## Na2Nb3O6 (P-62m)
r²SCAN results
magnetic moment per atom: 0.00 μ_B/atom

## As1 Na1 Se2 (No. 6)
r²SCAN+rVV10 results
magnetic moment per atom: 0.00 μ_B/atom

## As1 Bi1 N2 Th2 (No. 115)
r²SCAN+rVV10 results
magnetic moment per atom: 0.00 μ_B/atom

## CuCrSe2 (copper chromium selenide) (No. 160)
r²SCAN results
magnetic moment per atom: 0.00 μ_B/atom

## NaAc2Cu3O6 (sodium actinium copper oxide) (No. 12)
r²SCAN+rVV10 results
magnetic moment per atom: 0.00 μ_B/atom

## NaThGeH (P-6m2)
r²SCAN results
magnetic moment per atom: 0.00 μ_B/atom

## Ti2TcH2 (titanium technetium hydride) (No. 139)
r²SCAN results
magnetic moment per atom: 0.00 μ_B/atom

## Cu1 Ga1 Ge2 P4 (No. 82)
r²SCAN+rVV10 results
magnetic moment per atom: 0.00 μ_B/atom

## C1 N4 Si2 (No. 41)
r²SCAN results
magnetic moment per atom: 0.00 μ_B/atom

## Ca-Pd compound Ca5Pd2 (No. 15)
r²SCAN results
magnetic moment per atom: 0.00 μ_B/atom

## Cu2GaAlTe4 (copper gallium aluminum telluride) (No. 121)
r²SCAN results
magnetic moment per atom: 0.00 μ_B/atom

## Cs1 P1 S4 Zn1 (No. 82)
r²SCAN+rVV10 results
magnetic moment per atom: 0.00 μ_B/atom

## Ge1 Pt1 Te1 (No. 198)
r²SCAN+rVV10 results
magnetic moment per atom: 0.00 μ_B/atom

## Cl2 I1 Li1 (No. 166)
r²SCAN+D4 results
magnetic moment per atom: 0.00 μ_B/atom

## Y3Os8B6 (Fmmm)
PBE results
magnetic moment per atom: 0.00 μ_B/atom

## SnI4 (tin iodide) (No. 215)
rev-vdW-DF2 results
magnetic moment per atom: 0.00 μ_B/atom

## Y5Si3 (P63/mcm)
PBE results
magnetic moment per atom: 0.00 μ_B/atom

## ScAs2P3 (P21/m)
r²SCAN results
magnetic moment per atom: 0.00 μ_B/atom

## Ni5GaP (P4/mmm)
r²SCAN results
magnetic moment per atom: 0.00 μ_B/atom

## Al1 Ge1 H1 La1 (No. 156)
PBEsol results
magnetic moment per atom: 0.00 μ_B/atom

## Ca1 Cl2 I4 Zr2 (No. 164)
r²SCAN+rVV10 results
magnetic moment per atom: 0.00 μ_B/atom

## Cu3Ge4Te2I7 (P3m1)
HSE06+D3 results
magnetic moment per atom: 0.00 μ_B/atom

## NaUO3 (sodium uranium oxide) (No. 62)
r²SCAN results
magnetic moment per atom: 0.00 μ_B/atom

## LT-TiPtGe
r²SCAN results
magnetic moment per atom: 0.00 μ_B/atom

## BaHgS2 (Cmc21)
vdW-DF-cx results
magnetic moment per atom: 0.00 μ_B/atom

## Li4 P2 S6 (No. 162)
HSE06 results
magnetic moment per atom: 0.00 μ_B/atom

## TlCuSe (thallium copper selenide) (No. 129)
PBE results
magnetic moment per atom: 0.00 μ_B/atom

## Co-Be compound CoBe3 (No. 194)
r²SCAN results
magnetic moment per atom: 0.00 μ_B/atom

## K2SnH6 (Fm-3m)
r²SCAN+rVV10 results
magnetic moment per atom: 0.00 μ_B/atom

## B1 In1 Li2 Te4 (No. 82)
r²SCAN results
magnetic moment per atom: 0.00 μ_B/atom

## LiAgTe (P4/nmm)
r²SCAN+rVV10 results
magnetic moment per atom: 0.00 μ_B/atom

## F1 H1 (No. 36)
r²SCAN results
magnetic moment per atom: 0.00 μ_B/atom